Computed values

Formula & System & Theory & Remark & Result \\
\hline
baddeleyite-type hafnium oxide & S dopant on an O site paired with a Nb dopant on a Hf site, charge -1, spin 1, on the O site with 3 Hf at a mean 2.08 Å, about C1 symmetry, nucleus: Nb with 6 O at 2.16 to 2.25 Å and 1 S at 2.34 Å, part of the defect and with the most spin & r2SCAN on HSE06 geometries & - & net spin on the atom (in its Voronoi cell) 1.386 electrons \\
amorphous SiO2 slab carrying 4.1 F atoms per nm² of surface & etch step (*O)2SiF2 + CHF3(g) → (*O)SiF3 + *OCHF2 (CHF3 breaking the Si-O back bond; once the site has reacted with 1 HF), at the Si that starts bonded to F at 1.56, F at 1.57, O at 1.60 and O at 1.60 Å, whose 1.60 Å bond breaks, 1.45 nm² cell & r2SCAN+rVV10 & one patch of a glass that a learned potential made; one site of one small amorphous model; the surface is metastable, as it has a lower form & length of the new Si-F bond in the product 1.56 Å; length of the new O-C bond in the product 1.37 Å \\